Computed values

Calculations on an indium dopant on a palladium site (13-fold site) in ZnPd2Zr3 [P4mm] (1 out of 8) with r2SCAN yield a substitution energy E_sub of 1.33 eV. Calculations on a tellurium dopant on a sulfur site (site 2 of 2) in Zr3HfS6 [C2/m] (1 out of 18) with PBEsol yield a substitution energy E_sub of 1.75 eV.